First-principles data

Formula	Space group	Case	Functional	Remark	Result
bulk BaF2	Fm-3m	etch reaction BaF2(s) + 2 CO(g) → BaF2(CO)2(g)	rev-vdW-DF2//r2SCAN+rVV10	only r2SCAN+rVV10 has a lab check's verdict	ΔE_overall per atom removed 3.23 eV
clean Cu(111)	-	Si atom (in C3H9Si; bonded to 3 C, and to 3 Cu of the surface) of the adsorbed product of the step SiHMe3 → SiMe3* + H*, areal coverage of 1.14 per square nanometer	r2SCAN ΔSCF on r2SCAN+rVV10 geometries	its lab check passed, but had no case like this; the product may have lower forms	Si 2p3/2 core-level binding energy relative to E_F (calibrated against one experimental peak) 99.51 eV
amorphous In-Zn mixed oxide with a molar In-to-Zn ratio of 1:2	-	O atom (bonded to 2 In and 2 Zn at 1.99 to 2.18 Å), defect-free, melt-quenched sample 6	LAK on r2SCAN geometries	such values missed their lab check; a learned potential made the glass	NQCC C_Q for ¹⁷O 2.51 MHz
amorphous Ga-Zn mixed oxide with a molar Ga-to-Zn ratio of 1:2	-	O atom (bonded to 5 Zn at 1.96 to 2.26 Å), defect-free, melt-quenched sample 5	r2SCAN with semicore states	such values missed their lab check; a learned potential made the glass	NQCC C_Q for ¹⁷O -1.46 MHz
cubic Pt	Fm-3m	B step edge (close-packed, triangular microfacet) on the (111) face, obtained from the unreconstructed stepped (553) surface with single-layer steps and 10.4 Å terraces	RPBE on rescaled PBEsol geometries	the same calculation in r2SCAN+rVV10 missed its lab check	energy to form one repeat length of step edge 203 meV; step energy per unit length 72.0 meV/Å
HfZrO4	P21	Rh on Hf's site, an ordered alloy	DD-RSH-CAM	-	zero-phonon line for hole capture in charge state -2 4.10 eV; reorganisation energy λ for hole capture by a centre of charge -2 1.48 eV; avg. phonon energy (h⁺ capture at q = -2) 54 meV; lower bound on the Huang–Rhys factor S for hole capture in charge state -2 27.4; classical barrier for nonradiative hole capture in charge state -2 1.16 eV; emission peak energy for radiative hole capture in charge state -2 2.62 eV
hydroxylated α-Al2O3(0001) slab bearing 15.3 bridging OH per square nanometer of surface	-	band of the bend of CH bonded to two C (mixed with the bend of CH bonded to two C and Hf; the 7th highest in wavenumber of 7 such; one mode per cell) at the reacting site after the step O-H* + Hf(MeCp)2Me(OMe) → O-Hf(MeCp)2(OMe)* + CH4, simulation cell of 1.4 nm²	r2SCAN+rVV10	the product may have lower forms	contribution of the assigned motion to the band 24 %
surface step H2O* + O* → 2 OH* on the Ir(111) surface at a preadsorbed O coverage of 9.7 nm⁻²	-	A = 1.03 nm²	optB88-vdW//rev-vdW-DF2	the same calculation in rev-vdW-DF2 missed its lab check on clean surfaces' barriers; the layer rearranges into a higher form than its reference, and a lower one may exist; the search may have missed a lower arrangement of the layer	activation barrier with respect to the separately adsorbed reactants 0.18 eV; reverse barrier height, E_b,rev, from products at infinite separation on the surface 0.10 eV; coverage-induced shift of the transition-state energy from its clean-surface value, both relative to the gas phase 1.30 eV
amorphous InGaZnO_x (In/Ga/Zn molar ratio 1/4/1)	-	Ga atom (bonded to 4 O; 3.00 Å from the defect) at an O vacancy (charge +2; the missing O was bonded to 1 In and 2 Ga; nearest metals Ga at 2.1 Å, In at 2.1 Å, Ga at 2.6 Å, Ga at 3.0 Å and In at 3.5 Å)	r2SCAN	such values missed their lab check; a learned potential made the glass	gallium-71 quadrupolar coupling C_Q 22.9 MHz; electric-field-gradient (EFG) asymmetry η 0.29
a Ga vacancy near the interface of HfO2 on GaN(0001)	-	6.1 Å into the GaN from interface 1, the Ga face, (0001), of GaN against HfO2, at a site bonded to 4 N	HSE06	one site in one model	integrated spin density in charge state -2 1 Bohr magnetons; d_min(N–N) across the vacancy, q = -2 3.48 Å; highest Hirshfeld atomic spin density, on N, q = -2 0.74 Bohr magnetons
cubic AlN	F-43m	Te substituting for N at an intrinsic stacking fault (ISF) on (111), charge state +1, relative to its bulk site on the lower-energy side of the polar fault	PBEsol on rescaled r2SCAN geometries (VASP)	not checked against measurements; uncertain by about 0.02 eV from the potential step across the fault	relative defect energy ΔE at a hexagonal (h) site 0.3 Å from the fault mid-plane towards the anion-polar face 0.578 eV; segregation energy in a hexagonally stacked layer 2.2 Å from the fault centre towards the cation face 0.078 eV; E_seg (cubic stacking, 4.7 Å from the fault midplane toward the cation face) -0.227 eV
MoCl5 on the 2×1 reconstructed Si(100) surface terminated by one F per dimer atom	-	coverage 0.85 per nm², reacted: split into MoCl4 (on Si) and Cl (on Si), 1 Mo-Cl bond opened	RPBE-D3//r2SCAN+rVV10	not checked against measurements; other products may be lower	E_ads for reactive adsorption from the gas phase (negative if exothermic) -0.37 eV
Mo(PF3)6(ads) → Mo(PF3)5(ads) + PF3(ads) on I-covered Mo(110), initial I coverage 3.4 atoms nm⁻²	-	A = 1.75 nm²	harmonic transition-state theory on r2SCAN+rVV10//rev-vdW-DF2	the same calculation in rev-vdW-DF2 missed its lab check on clean surfaces' barriers; a ligand is bound by another atom than usual; the barrier may be too high, as the path starts above the reactants' lowest state; only an estimate, as no saddle converged	lg(k_fwd/s⁻¹) at 200 °C -8.9; lg(k_fwd/s⁻¹) at 300 °C -4.9; lg(k_fwd/s⁻¹) at 400 °C -2.0
amorphous Al2O3/amorphous InGa3Zn2O8 heterostructure	-	O atom (bonded to 1 Ga at 1.95 Å, 1 W at 1.96 Å and 1 Zn at 2.00 Å; bonded to the added W; 1.6 Å into the amorphous InGa3Zn2O8 from the interface) at W on Ga's site with added H (charge +4; 2.5 Å into the amorphous InGa3Zn2O8 from the interface) in a stack	PBEsol ΔSCF on HSE06 geometries	atoms' shifts narrowly missed their lab check; one small model of the interface; includes a wider rearrangement of the stack; an unsure alignment; a lower structure may be missing	O 1s chemical shift from the average binding energy in the bulk-like region of the amorphous InGa3Zn2O8 in the absence of the defect 0.58 eV; O 1s initial-state shift with respect to the average binding energy in the interior of the amorphous InGa3Zn2O8 without the defect 0.64 eV; final-state contribution to the O 1s core-level shift relative to the mean line inside defect-free amorphous InGa3Zn2O8 -0.06 eV
single adatom of Ru at a step of type A (square microfacet) on Ru(0001), its edge row having Zn in every third site	-	-	PBEsol	the same calculation in r2SCAN+rVV10 missed its lab check on barriers; the adatom is metastable, as it's lower once it enters or rearranges the surface; a lower route may have been missed; the added element's arrangement is assumed	migration barrier on the upper terrace, by hopping 0.851 eV; downhill hopping barrier across the step, from the upper edge 1.069 eV
solid Ga2(C3H7S)6 (C3H7S has SMILES CC(C)[S-])	-	molecular crystal, space group P-1, 1 formula unit per primitive cell, hypothetical packing copied from the Al analogue, an ordered model of a disordered crystal	r2SCAN-D4//rev-vdW-DF2	the same calculation in rev-vdW-DF2 missed its lab check on differences between like compounds; melting and decomposition are ignored; this method overstates metal-organics' vapor pressures, on average over tenfold	log10 vapour pressure (Pa) at 25 °C -4.3; log10 vapour pressure (Pa) at 125 °C 1.7; log10 vapour pressure (Pa) at 175 °C 3.7; log10 vapour pressure (Pa) at 225 °C 5.3; T_sub at a vapor pressure of 1 Torr 407 K